Computed values

| Formula | Symmetry | System | observed | Theory | Remark | Result |
|---|---|---|---|---|---|---|
| monoclinic Pd3Fe | C2/m | - | - | DFT (PBE) | - | volume 14.7 Å³/atom |
| KTlAl2F8 | Cmmm | +2% biaxial strain in the (001) plane | - | DFT (PBEsol) | - | lattice constant a 7.322 Å; lattice constant b 7.322 Å; lattice constant c 6.204 Å; density 4.488 g/cm³; mean distance to the nearest neighbour 1.988 Å; shortest distance from K to its first shell of neighbours 2.910 Å |
| bcc Ti | - | - | - | DFT (PBE) | - | density of states within about 0.2 eV of the Fermi level 2.311 states/eV per atom; mean Fermi velocity 2.950 10⁵ m/s |
| trigonal TiO2 | P3221 | - | TiO2 (anatase, I41/amd): smallest direct gap = 3.5 eV | GFN1-xTB (tight binding) | - | calculated smallest direct gap 3.197 eV |
| tetragonal KMgSb | P4/nmm | - | - | DFT (PBEsol) | doubtful | hole mass (harmonic mean over directions) 0.526 m_e |
| Sn3S4Se2 | - | two-dimensional (2D) nanosheet | - | DFT (PBEsol) | - | lattice constant a 3.698 Å; lattice constant b 19.16 Å; mean distance to the nearest neighbour 2.593 Å; height between the outermost atoms 3.267 Å; shortest distance from Sn to its first shell of neighbours 2.558 Å; longest distance from Sn to its first shell of neighbours 2.692 Å |
| Ba2HfRuO6 | P4/mmm | +1.6% biaxial strain in the (001) plane | - | DFT (PBEsol) | not the ground state | volume 13.9 Å³/atom |
| monoclinic HfTiO4 | C2/m | +1.5% biaxial strain in the (001) plane | - | r2SCAN meta-GGA | doubtful | hole mass (harmonic mean over directions) 2.698 m_e |
| rutile NiF2 | P42/mnm | -1.2% biaxial strain in the (001) plane | - | PET-OMat-S (machine-learned potential) | - | energy relative to the unstrained cell 1.815 meV/atom; mean in-plane stress, positive in tension -2.127 GPa |
| VTaAs2Br2 | - | two-dimensional (2D) nanosheet, -1% biaxial strain in its plane | - | DFT (PBEsol) | - | density of states within about 0.2 eV of the Fermi level 0.738 states/eV per atom; spin polarisation near the Fermi level -30.07 %; largest spin moment on one atom 0.754 μB; energy relative to the unstrained cell 2.365 meV/atom; mean in-plane stress, positive in tension -1.012 N/m |
| Zn2SnGeO6 | R3 | - | - | rigid-ion Morse (force field) | - | lowest optical phonon at the zone centre (negative if imaginary) 133.5 cm⁻¹ |
| fluorite-type CoSi2 | Fm-3m | at 4 GPa | - | DFT (PBEsol) | - | density of states within about 0.2 eV of the Fermi level 0.329 states/eV per atom; mean Fermi velocity 7.761 10⁵ m/s; enthalpy relative to the P-3m1 structure -283.4 meV/atom |
| CuGaW2O8 | P2 | -3.6% uniaxial strain along [001] | - | r2SCAN meta-GGA | - | volume 10.6 Å³/atom |
| orthorhombic Sn2HfTiO6 | Amm2 | -1.2% uniaxial strain along [001] | - | DFT (PBEsol) | - | mean electron mass 0.95 m_e |
| monoclinic BiMnSe3 | C2/m | - | - | rev-vdW-DF2 | - | energy of formation -0.30 eV/atom |
| NbMoSn2S8 | Pmm2 | +2.25% biaxial strain in the (010) plane, other dimensions held | - | PBE+D3(BJ) | - | density of states within about 0.4 eV of the Fermi level 0.437 states/eV per atom; energy relative to the unstrained cell 9.113 meV/atom; mean in-plane stress, positive in tension 3.168 GPa |
| rhombohedral ScGaAl2O6 | R3 | - | - | CHGNet 0.3.0 (machine-learned potential) | - | volume 9.8 Å³/atom |
| hexagonal La8Se | P-62m | - | - | PET-OMAD-S (machine-learned potential) | - | energy of formation -0.46 eV/atom |
| rhombohedral WNbCrN3 | R32 | - | - | SevenNet-l3i5 (machine-learned potential) | - | bulk modulus 263 GPa |
| Sn2S3Se | Ima2 | +1% biaxial strain in the (001) plane | - | DFT (PBEsol) | - | longest distance from Sn to its first shell of neighbours 2.703 Å; strain normal to the (001) plane -0.456 % |
| rhombohedral Cs2ZrBr3I3 | R3m | - | - | DFT (PBEsol) | - | calculated band gap 1.86 eV |
| tetragonal SnSiGe2 | P-4m2 | - | - | DFT (PBEsol) | - | bulk modulus 64 GPa |
| rhombohedral Si7Ge3Sn4 | R3m | at 4.5 GPa | - | r2SCAN meta-GGA | - | change in volume -5.674 % |
| trigonal ReRu4Ir3 | P3m1 | -3% biaxial strain in the (11-20) plane | - | DFT (PBEsol) | - | volume 13.3 Å³/atom |